formula & symmetry & theory & remark & alloy formation enthalpy from the Pmmm parent compounds Sn$_{2}$SiGeO$_{8}$ and Zr$_{2}$SiGeO$_{8}$ [meV atom⁻¹] \\
\hline
GeO$_{8}$SiSnZr & Pmmm & rigid-ion Morse (force field) & doubtful: the cell and its end members may not have kept one structure & -8.960 \\